Simulation summary

## intermetallic ScRhPt₂ (space group P4/mmm), neutral V_Sc center, vs. pure elements, 32 atoms/cell
HSE06 results
remark: doubtful: it includes the strain energy of another functional's geometry
energy of formation: 5.75 eV

## SnGe4 (space group I41/a)
GGA-PBEsol results
electronic DOS in a window of about ±0.2 eV centered on the Fermi energy: 0.022 states/eV per atom
Voigt–Reuss–Hill shear modulus: 39.68 GPa
Hill-averaged Young's modulus: 97.67 GPa
C11: 106.1 GPa
C12: 33.56 GPa
C13: 41.35 GPa

## tantalum manganese germanide TaMn₂Ge (space group Fm3̄m)
GGA-PBEsol results
magnetic moment per atom: 0.23 μ_B/atom

## intermetallic La₃Pd₄Zn₄ (space group C2/m), Li_Pd center (next to 3 La and 6 Zn), 1 out of 12
SevenNet-l3i5 (machine-learned potential) results
substitution energy E_sub: 1.16 eV